{"formula": "monoclinic RbKBa4Bi2O10", "sg": "C2/m, monoclinic", "xc": "TASK", "remark": "doubtful", "harmonic mean of the directional hole effective masses [m0]": 2.026}